DFT results

Crystal, System, Functional, Result
first transition state in the aqueous oxidation of the Si-C bond of Si(OSiH3)(OH)2-CH3 (a cluster model of a low-k organosilicate) by H2O2 with F⁻, "3 further explicit waters, etchant at 1 mol/L, its parts already together, multistep oxidation; at this point: Si-O forms and H transfer", ωB97M-V/SMD//B3LYP-D4, Wiberg bond index (WBI) for the Si-C bond to the departing group 0.78; IAO charge on the central Si atom 1.77 e; charge of the departing C atom in the intrinsic atomic orbital basis -0.92 e; Wiberg bond order of the Si–O bond being formed 0.31
"intermediate in the aqueous cleavage of the Si-C bond of SiF3-C2H5 (a cluster model of a low-k film, as made or after a plasma) by water", "3 further explicit waters, in pure water, associative path; at this point: adduct", ωB97M-V/SMD//B3LYP-D4, Wiberg bond index (WBI) for the Si-C bond to the departing group 0.77; IAO charge on the central Si atom 1.94 e; charge of the departing C atom in the intrinsic atomic orbital basis -0.74 e; Si–O Wiberg index for the newly created bond 0.38